Computed values

| Compound | Symmetry | Case | Theory | Remark | Result |
|---|---|---|---|---|---|
| Ru(0001) (clean surface) | - | C atom (bonded to H and 2 C, and to Ru of the surface; one of 4 alike) of intact adsorbed benzotriazole, areal coverage of 0.99 per square nanometer | r2SCAN ΔSCF on r2SCAN+rVV10 geometries | not checked against measurements | core-level C 1s binding-energy shift (relative to C bonded to H and 2 C in gaseous benzotriazole, 1.38 and 1.39 Å from its heavy neighbours, after adding the adsorbate-free surface's work function) -1.45 eV; initial-state part of the C 1s shift (relative to C bonded to H and 2 C in gaseous benzotriazole, 1.38 and 1.39 Å from its heavy neighbours, after adding the adsorbate-free surface's work function) 1.23 eV; final-state (screening) part of the C 1s shift (relative to C bonded to H and 2 C in gaseous benzotriazole, 1.38 and 1.39 Å from its heavy neighbours, after adding the adsorbate-free surface's work function) -2.68 eV |
| α-cristobalite SiO2(101) surface with 4.9 single silanol groups per nm² | - | C atom (in a molecule with no bond to the surface; bonded to 3 H and C) of intact adsorbed BuNH2, areal coverage of 0.61 per square nanometer | HSE06 ΔSCF on r2SCAN+rVV10 geometries | not checked against measurements | core-level C 1s binding-energy shift (relative to C bonded to 3 H and C in gaseous BuNH2) -0.30 eV |
| clean a-InGaZnO4 slab | - | C atom (bonded to 3 H and Al; C-Al 2.03 Å) of intact adsorbed AlMe3, areal coverage of 0.86 per square nanometer | r2SCAN ΔSCF on r2SCAN+rVV10 geometries | not checked against measurements; one small patch, and a learned potential made the glass; at best metastable, as a reacted form is lower | C 1s core-level shift (CLS) referenced to C coordinated by 3 H and Al in the free AlMe3 molecule 0.16 eV; initial-state component of the C 1s chemical shift with respect to C with one Al and 3 H neighbours in trimethylaluminium vapour 1.70 eV; final-state (screening) part of the C 1s shift (relative to C bonded to 3 H and Al in gaseous AlMe3) -1.54 eV |
| bare Rh(111) | - | C atom (in CO; bonded to O, and to 3 Rh of the surface; one of 2 alike) of reacted dicobalt hexacarbonyl tert-butylacetylene (split into C10H10Co2O4 (on Rh) and 2 × CO (on Rh)), coverage 1.01 per nm² | r2SCAN ΔSCF on r2SCAN+rVV10 geometries | not checked against measurements; other products may be lower | core-level C 1s binding-energy shift (relative to C bonded to O and Co in gaseous CCTBA, after adding the adsorbate-free surface's work function) -2.78 eV; initial-state part of the C 1s shift (relative to C bonded to O and Co in gaseous CCTBA, after adding the adsorbate-free surface's work function) -0.02 eV; final-state (screening) part of the C 1s shift (relative to C bonded to O and Co in gaseous CCTBA, after adding the adsorbate-free surface's work function) -2.76 eV |
| Mo(110) with one threefold-site O atom per two top-layer Mo atoms (2×1 periodicity) | - | C atom (in C6H6Mo; bonded to H, 2 C and Mo; one of 6 alike) of reacted Mo(C6H6)2 (split into C6H6Mo (on Mo and O) and C6H6 (with no bond to the surface)), areal coverage of 0.89 per square nanometer | PBEsol ΔSCF on r2SCAN+rVV10 geometries | not checked against measurements; other products may be lower | core-level C 1s binding-energy shift (relative to C bonded to H, 2 C and Mo in gaseous Mo(C6H6)2, after adding the adsorbate-free surface's work function) -0.22 eV |
| 4H-silicon carbide | No. 186 | carbon divacancy, 4H polytype, charge +2, on the C site with 4 Si at 1.89 Å and the C site with 4 Si at 1.88 to 1.90 Å, atom: C with 4 Si at 1.84 to 1.91 Å, 3.1 Å from the defect | r2SCAN ΔSCF | such values missed their lab check | carbon 1s core-electron binding energy minus its value at the same site in the defect-free lattice 1.00 eV; C 1s core-level shift with respect to the site-averaged pristine bulk value 0.98 eV; initial-state contribution to the C 1s core-level shift relative to the same site in the perfect crystal 1.19 eV; final-state term of the C 1s CLS (referenced to the equivalent site in the defect-free bulk) -0.19 eV |
| β-Si3N4(0001) surface with 6.0 NH2 and 6.0 NH groups per nm² | - | C atom (in C4H12NSi; bonded to N and 3 C) of the adsorbed product of the step N-H* + SiH2(NHtBu)2 → N-SiH2(NHtBu)* + tBuNH2, areal coverage of 0.67 per square nanometer | PBEsol ΔSCF on r2SCAN+rVV10 geometries | not checked against measurements; the product may have lower forms | core-level C 1s binding-energy shift (relative to C bonded to N and 3 C in gaseous SiH2(NHtBu)2) -0.90 eV |
| hydroxylated monoclinic HfO2(-111), with 2.3 terminal OH and 2.3 bridging OH per nm² | - | C atom (bonded to 3 H and C) of intact adsorbed EtSH, coverage 0.76 per nm² | PBEsol ΔSCF on r2SCAN+rVV10 geometries | not checked against measurements | C 1s core-level shift (CLS) with respect to carbon bonded to 3 H and one C in the free ethanethiol molecule -0.79 eV |
| bare (100)-oriented silicon surface with asymmetric dimers in a primitive (2×2) pattern | - | C atom (bonded to 3 H and N; one of 2 alike) of intact adsorbed HNMe2, areal coverage of 0.85 per square nanometer | PBEsol ΔSCF on r2SCAN+rVV10 geometries | not checked against measurements | core-level C 1s binding-energy shift (relative to C bonded to 3 H and N in gaseous HNMe2) -0.02 eV |
| model 2 of the polar SiO2/4H-SiC interfaces | - | C atom (bonded to 1 C at 1.69 Å and 3 Si at 1.90 to 1.91 Å; 0.0 Å from the defect's centre; at the interface at the Si face (0001) of 4H-SiC) at a C dangling bond (backed by three Si, a C adatom over a second-layer C) (charge +1; at the interface at the Si face (0001) of 4H-SiC) in a stack | PBEsol ΔSCF on HSE06 geometries | atoms' shifts narrowly missed their lab check; one small model of the interface | XPS binding-energy shift of C 1s from the same atom's defect-free value 1.70 eV; C 1s core-level shift in the initial-state approximation, with respect to the same atom in the absence of the defect 1.83 eV; final-state relaxation contribution to the C 1s BE shift vs. the same atom with no defect -0.13 eV |
| bare (001) surface of C54-TiSi2 | - | C atom (bonded to 3 H and Si; one of 3 alike) of intact adsorbed SiMe3(NMe2), areal coverage of 0.64 per square nanometer | r2SCAN ΔSCF on r2SCAN+rVV10 geometries | not checked against measurements; the thin slab distorts; the surface is metastable, as it has a lower form; a bond of the surface opens; the hole is probably overscreened in this small cell; a charge-transfer final state, so the main line may lie higher | C 1s core-level shift vs. C bound to 3 H and Si in gas-phase DMATMS after adding the work function of the adsorbate-free surface -0.27 eV; final-state contribution to the C 1s core-level shift relative to C bonded to 3 H and Si in gas-phase SiMe3(NMe2) (work function of the adsorbate-free surface added) -1.19 eV |
| wurtzite aluminum nitride | - | substitutional C impurity at the N site adjacent to a substitutional Ge impurity at the Al site, charge 0, atom: C with 1 Ge at 1.85 Å and 3 Al at 1.92 to 1.94 Å, part of the defect | PBEsol ΔSCF on r2SCAN geometries | such values missed their lab check | C 1s BE shift referenced to the carbon-on-nitrogen defect with charge -1 1.42 eV |
| clean h-La2O3(0001) surface | - | C atom (in C2H6N; bonded to 3 H and N, and to La of the surface; C-N 1.47 Å, C-surface La 3.06 Å) of the adsorbed product of the step Hf(NMe2)4 → Hf(NMe2)3* + NMe2*, areal coverage of 0.83 per square nanometer | r2SCAN ΔSCF on r2SCAN+rVV10 geometries | not checked against measurements; the product may have lower forms; a little less sure, as it converged slowly | C 1s core-level shift with respect to C bound to 3 H and N in gas-phase Hf(NMe2)4 -1.15 eV; C 1s final-state shift referenced to C bonded to 3 H and N in gaseous TDMAHf -1.28 eV |
| hydroxylated wz-ZnO(0001) (5.6 μ-OH nm⁻²) | - | C atom (in C2H5Zn; bonded to 2 H, C and Zn) of the adsorbed product of the step O-H* + ZnEt2 → O-ZnEt* + C2H6, areal coverage of 0.92 per square nanometer | r2SCAN ΔSCF on r2SCAN+rVV10 geometries | not checked against measurements; the slab has an unscreened polarization field; the product may have lower forms | core-level C 1s binding-energy shift (relative to C bonded to 2 H, C and Zn in gaseous ZnEt2) -2.28 eV; initial-state part of the C 1s shift (relative to C bonded to 2 H, C and Zn in gaseous ZnEt2) -1.07 eV; final-state (screening) part of the C 1s shift (relative to C bonded to 2 H, C and Zn in gaseous ZnEt2) -1.21 eV |
| W(110) (clean surface) | - | C atom (in C4F3; bonded to F and C, and to 2 W of the surface) of reacted hexafluorobutadiene (split into 3 × F (on W) and C4F3 (on W)), areal coverage of 0.88 per square nanometer | PBEsol ΔSCF on r2SCAN+rVV10 geometries | not checked against measurements; other products may be lower | chemical shift of the carbon 1s binding energy relative to C with 2 F and one C as neighbours in C4F6 vapour after adding the work function of the surface without adsorbate -5.59 eV |
| TiN(111), with a full layer of O in the places of the next N, and H on one O in three | - | C atom (bonded to 3 H and In; one of 3 alike) of intact adsorbed InMe3, coverage 1.08 per nm² | PBEsol ΔSCF on r2SCAN+rVV10 geometries | not checked against measurements; an idealized termination; the hole is probably overscreened in this small cell | shift in carbon 1s binding energy from that of carbon bonded to 3 H and In in trimethylindium vapour, on adding the work function of the surface without the adsorbate -1.78 eV |